Simulation summary

formula & space group & case & functional & adhesion energy per unit area on Cu(001) calculated with r2SCAN+rVV10 [J/m2] & r2SCAN+rVV10 wetting ratio with Cu(001) \\
\hline
Ti₇Ga₄O₂₀ & C2/m & partner: Cu(001), face: (0 0 1) & r2SCAN+rVV10 & 0.65 & 0.16 \\